[rev-vdW-DF2] ordered W₀.₂₅Mo₀.₇₅S₂ [Pmm2, No. 25], point defect As_S (site 4 of 4), 1 in every 16 substituted: substitution energy = 2.0 eV
[PBE] CoAgAl4 [R-3m], Zn substituting for Co, 1 in 4: substitution energy = 0.9 eV
[PBEsol] ordered Ga₀.₂₅Al₀.₇₅P₀.₇₅As₀.₂₅ [Pmm2, No. 25], point defect Hg_Ga, 1 in every 4 substituted (remark: doubtful: it includes the strain energy of another functional's geometry): substitution energy = 1.8 eV
[PBEsol] Co₄Ni₃Si₄V [Pm, No. 6], point defect Al_Ni (site 2 of 3), 1 in every 6 substituted: substitution energy = 0.6 eV
[PET-OMat-S (machine-learned potential)] ZnGaAlO4 [Imma], Li substituting for Zn, 1 in 4: substitution energy = 0.7 eV
[PBE] Cu2O [Cmme], N substituting for O, under +2.4% of biaxial strain in the (110) plane, 1 in 8: substitution energy = 2.5 eV
[PBE] CdPbSSe [R3m], In substituting for Cd, 1 in 7: substitution energy = 0.3 eV
[PET-OMat-S (machine-learned potential)] ordered InAl₀.₅Ga₀.₅O₃ [R3, No. 146], point defect Pb_Al, 1 in every 4 substituted: substitution energy = 6.4 eV